DFT results

| Crystal | Symmetry | System | Functional | Remark | Result |
|---|---|---|---|---|---|
| W2TiMoSi4 | Pmm2, #25 | As(Si) defect (next to 4 Mo, 6 Si and 2 W), site fraction 1/16 | r²SCAN | - | a 3.171 angstrom; length of lattice vector b 7.266 angstrom; c lattice constant 10.35 angstrom; average bond length at the dopant site (12 nearest neighbors) 2.844 angstrom; atomic volume change ΔΩ/Ω_0 0.923 % |
| Ti6TeSe5 | Cmm2, #35 | - | r²SCAN+D3(BJ) | - | volumetric mass density 5.917 g/cm3; mean nearest-neighbour distance 2.596 angstrom; a 4.821 angstrom; length of lattice vector b 14.47 angstrom; c lattice constant 6.514 angstrom; average distance between Te and its 5 nearest neighbours 2.787 angstrom |
| Y2Fe3Al | R-3m, #166 | V(Y)⁰ defect, pure-element reservoirs, 24-atom supercell | MACE-MPA-0 (machine-learned potential) | - | E_f 1.71 eV |
| Mg4La4Zn3CdIn4 | P-43m | - | HSE | doubtful: the k-mesh, or the interpolation on it, may be too coarse | MgLaZnIn–MgLaCdIn mixing energy (F-43m endmembers as reference) 0.282 meV per atom |
| thortveitite-type indium disilicate | - | C(O) defect (site 3 of 3), site fraction 1/28 | r²SCAN | - | net spin magnetic moment per cell 2 Bohr magnetons; maximum spin magnetic moment on a single atom 0.957 Bohr magnetons |
| Hg3Zn3S2Se4 | P3m1 | - | HISS+SOC | - | calculated width of the largest electronic gap close to E_F 0.866 eV; calculated gap between the highest occupied and lowest unoccupied levels 0.866 eV |
| Ga6PAs3Sb2 | C2, #5 | - | GGA-PBEsol | - | calculated gap between the highest occupied and lowest unoccupied levels 0.153 eV |
| RaAg2SnSe4 | I222, #23 | (010) face, d_slab = 11.3 Å | HSE | - | surface energy 0.18 J m⁻² |
| Rh2Ir3Pt3 | C222, #21 | - | r²SCAN+SOC | - | DOS near E_F (about ±0.4 eV) 1.197 states/eV per atom; RhPt3–RhIr3 mixing energy (I4/mmm endmembers as reference) 36.29 meV per atom |
| Cd2Al8Sb2AsP5Se2 | Pm, #6 | - | EV93 | - | harmonic mean of the directional hole effective masses 0.346 m_0 |
| La3Al4Ge2 | C2/m, #12 | (010) face, d_slab = 8.6 Å | HSE | doubtful: it includes the strain energy of another functional's geometry | surface energy 1.20 J m⁻² |
| HfNb17C15 | Cm, #8 | - | r²SCAN | - | DOS near E_F (about ±0.4 eV) 0.321 states/eV per atom |